First-principles data

According to r2SCAN+rVV10, a slab model of the orthorhombic Pca21 HfO₂ (001) surface (free-standing, 6 cation layers) (c as the polar axis, each termination takes up 2 HF per cell of area 26 Å², terminations named for their as-cleaved polarity) (remark: not checked against measurements; the film left that phase as it relaxed, and what it became depends on the search; sensitive to the arrangement of H) has a ΔE_vac (P+ surface minus P− surface) of 0.00 eV.